DFT results

At the LDA level, an isolated sheet of Mn2 S1 Se2 shows a work function Φ of 5.35 eV.

At the LDA level, an isolated sheet of Ge1 Ni3 Te2 (two layers, parallel, Te over Ge) shows a work function Φ of 4.51 eV.

At the HSE06+D3(BJ) level, an isolated sheet of Ga1 Ni3 Te2 (two layers, turned 180°, Te over Te) shows a work function Φ of 4.51 eV.

According to LDA, an isolated sheet of Co1 Se1 has a work function Φ of 4.37 eV.

According to mBEEF, an isolated sheet of Pb1 Se2 Zn1 (two layers, parallel, Se over a hollow) (remark: doubtful) has a work function Φ of 2.74 eV.

At the LDA level, an isolated sheet of Bi1 Hf1 Te1 (two layers, turned 180°, Te over Bi) shows a work function Φ of 4.89 eV.

According to r2SCAN+rVV10, an isolated sheet of Pb1 Se2 Sn1 (two layers, turned 180°, Pb over Sn) (remark: doubtful) has a work function Φ of 5.45 eV.

According to TM, a sheet of Ti2PSe2 (two layers, parallel, Se over Ti) has a work function Φ of 5.33 eV.

According to optB86b-vdW, a sheet of InSb2Se (remark: doubtful) has a work function Φ of 5.45 eV.

According to HSE06+D3(BJ), an isolated sheet of Se2 Ta1 has a work function Φ of 4.71 eV.

According to r2SCAN+rVV10, an isolated sheet of ordered Sn₀.₅Ge₀.₅Te (two layers, parallel, Sn over a deeper Te) (remark: doubtful) has a work function Φ of 4.97 eV.

According to r2SCAN+rVV10, an isolated sheet of C1 Se1 Ta2 Te1 (two layers, parallel, Te over Ta) (remark: doubtful) has a work function Φ of 5.15 eV.

At the r²SCAN level, an isolated sheet of Cl2 Fe1 (two layers, turned 180°, Cl over Cl) shows a work function Φ of 5.42 eV.

According to BEEF-vdW, an isolated sheet of O3 Sn1 Zn1 (two layers, turned 180°, O over a deeper O) (remark: doubtful) has a work function Φ of 5.70 eV.